DFT results

Compound  Case  Theory  Remark  Result
O at an interstitial site in a-InGaZnO₄  at a site where it rests at charge 0 as a peroxide ion, with O bonded to Zn at 2.05 Å, Ga at 2.07 Å, and O bonded to Ga at 1.95 Å, Zn at 2.10 Å, In at 2.28 Å, Fermi level at the conduction band minimum, against ½O2  r²SCAN  a learned potential made the glass; not checked against measurements, and a related check on crystals missed; a single hole may be bound too weakly; one site in one model  defect formation energy, q = -1 -0.17 eV
amorphous SiO₂ surface with F at an areal density of 4.1 atoms/nm²  O atom (in Cl3MoO; bonded to Mo) of reacted MoOCl4 (split into Cl3MoO (on O) and Cl (on Si)), 0.69 nm⁻² coverage  PBEsol ΔSCF on r2SCAN+rVV10 geometries  not checked against measurements; one small patch, and a learned potential made the glass; the surface is metastable, as it has a lower form; other products may be lower  O 1s BE shift (reference: O attached to Mo in MoOCl₄ vapor) -0.74 eV